Computed values

Crystal & Symmetry & System & Functional & Remark & Result \\
\hline
B2AsN & R3m, #160 & - & r2SCAN & - & heat of formation 0.02 eV/atom \\
KP3O8 & C2/m, #12 & - & MACE-MPA-0 (machine-learned potential) & without LO-TO splitting & highest-frequency Γ mode without LO–TO splitting 1214 1/cm \\
ScCoZn & Imma & +1% biaxial strain in the (100) plane & r2SCAN & - & calculated E_gap 0.00 eV \\
SnLaO2Br & Fmm2, #42 & - & r2SCAN & - & heat of formation -2.55 eV/atom \\
Al5Pt2Ir3 & P4/mmm, #123 & - & vdW-DF-C09 & - & density of states N(E) averaged over approximately EF ± 0.2 eV 0.242 states/eV per atom \\
Mo2W2SSe7 & P3m1, #156 & - & rev-vdW-DF2 & doubtful & electron effective mass 0.74 m_e \\
Al5InP3Sb3 & P3m1, #156 & - & r2SCAN & - & volume 25.6 A^3/atom \\
Al3AgMn2 & P4/mmm, #123 & -4.5% uniaxial strain parallel to [001] & WC & - & net magnetization 0.62 Bohr magnetons per atom \\
Zn2Au2LaCd & P-3m1, #164 & - & HISS & - & density of states N(E) averaged over approximately EF ± 0.2 eV 0.421 states/eV per atom \\
2H-AlCuO2 & P6_3/mmc, #194 & - & r2SCAN & - & median optical transition energy 4.946 eV \\
C2H6Br2SSe & P2_1/c, #14 & - & rVV10 & - & calculated E_gap 1.94 eV \\
ZrInAl2 & P4/mmm & - & HSEsol+SOC & - & bulk modulus 105 GPa \\